r2SCAN predicts that the cobalt interstitial (Co_i) in 3C-carborundum (space group F-43m) (charge -1) has a distance from Co to C (the 4 nearest C) of 2.00 Å, a stretching force constant between Co and C (the 4 nearest C) of 10.2 eV/Å², a distance from Co to Si (the 6 nearest Si) of 2.24 Å and a stretching force constant between Co and Si (the 6 nearest Si) of 4.9 eV/Å².